Computed values

Calculations on a (111)-oriented surface of Ti2FeCo3Si2 in Pn-3m, no. 224 with r²SCAN yield a surface energy σ of 2.63 J m-2.
Calculations on the (114) surface of FeCoBe2 in I4/mmm with r²SCAN (remark: perhaps lowered by a distortion) yield a surface energy σ of 2.60 J m-2.
With r²SCAN, we obtain for a (120)-oriented surface of Nb2MoCN2 in Amm2, no. 38 a surface energy σ of 2.55 J m-2.
With r²SCAN, we obtain for a (0001)-oriented surface of Ni4AsTe7 in P3m1, no. 156 (non-spin-polarized) a surface energy σ of 0.13 J m-2.
With r²SCAN, we obtain for a (012)-oriented surface of LuY2CuO6 in P-1, no. 2 a surface energy σ of 1.23 J m-2.
Calculations on a (331)-oriented surface of LiPtPb in F-43m, no. 216 with r2SCAN+rVV10 yield a surface energy σ of 0.88 J m-2.
With r²SCAN, we obtain for a (10-13)-oriented surface of ScAuGe in P63mc, no. 186 a surface energy σ of 1.30 J m-2.
Calculations on the (110) surface of SrInNb2O6 in Fm-3m with r²SCAN yield a surface energy σ of 0.95 J m-2.
With r²SCAN, we obtain for a (100)-oriented surface of Nb4N5 in I4/m, no. 87 a surface energy σ of 1.79 J m-2.
Calculations on a (211)-oriented surface of BeSiAs2 in P-4m2, no. 115 with r²SCAN yield a surface energy σ of 1.11 J m-2.
Calculations on a (01-18)-oriented surface of Y2Al2Si2As in R-3m, no. 166 with r2SCAN+rVV10 yield a surface energy σ of 1.05 J m-2.
Calculations on a (11-1)-oriented surface of Cs2BaSiO4 in C2/m, no. 12 with r²SCAN yield a surface energy σ of 0.38 J m-2.